{"formula": "LiBiF4", "sg": "R-3m, #166", "xc": "PBE", "remark": "doubtful", "hole eff. mass (directional harmonic avg.) [m_0]": 4.827}
{"formula": "Sc3Ga2AlN6", "sg": "Cm, #8", "xc": "PBEsol", "hole eff. mass (directional harmonic avg.) [m_0]": 0.793}
{"formula": "sodium thioantimonate (Na3SbS4)", "sg": "I-43m, #217", "xc": "AM05", "hole eff. mass (directional harmonic avg.) [m_0]": 0.996}
{"formula": "YInB2N4", "sg": "Cm, #8", "xc": "vdW-DF2", "remark": "doubtful", "hole eff. mass (directional harmonic avg.) [m_0]": 1.351}
{"formula": "InHF2", "sg": "P4/mmm, #123", "case": "biaxially strained by -0.8% in the (001) plane", "xc": "PBEsol+D3(BJ)", "hole eff. mass (directional harmonic avg.) [m_0]": 0.559, "strain energy [meV per atom]": 2.120, "mean in-plane stress (negative in compression) [GPa]": -2.179}
{"formula": "GeSi4", "sg": "C2/m", "case": "+2% uniaxial strain along [010]", "xc": "GFN1-xTB (tight binding)", "hole eff. mass (directional harmonic avg.) [m_0]": 0.277, "strain energy [meV per atom]": 3.134, "tension-positive uniaxial stress [GPa]": 2.212}
{"formula": "CdPtH6", "sg": "R-3", "case": "at 6 GPa", "xc": "PBEsol", "hole eff. mass (directional harmonic avg.) [m_0]": 0.495}
{"formula": "ScSbSe2Te", "sg": "R3m, #160", "xc": "LDA", "hole eff. mass (directional harmonic avg.) [m_0]": 0.435}